DFT results

P₄TeTi₂ (P6̄m2)
functional: GGA-PBEsol
formation enthalpy: 0.1 eV/atom

zinc blende SZn (F4̄3m), under biaxial strain of +2% in the (111) plane, other dimensions fixed
functional: GW (G0W0@LDA)
calculated direct gap Eg,dir: 2.895 eV
measured: unstrained SZn (β, zincblende, F-43m): band gap 3.84 eV

AlAs₂Ga₂Sb (I4̄m2)
functional: HSE06@PBE
calculated direct gap Eg,dir: 0.752 eV

hcp Cd
functional: PET-OMat-S (machine-learned potential)
stiffness matrix element C44: 7.92 GPa
Poisson's ratio (Voigt–Reuss–Hill average): 0.408
longitudinal wave speed cL in a polycrystal: 2.514 km/s
polycrystalline shear wave velocity: 0.989 km/s
Debye temperature (elastic): 117.9 K
measured: C44 19 GPa (hcp (Mg type), single crystal), Poisson's ratio 0.3 (293 K, isotropic solid), longitudinal speed of sound 2800 m/s (typical value), transverse speed of sound 1.5 km/s (293 K, isotropic solid), Debye temperature 209 K (calorimetric, low-temperature limit)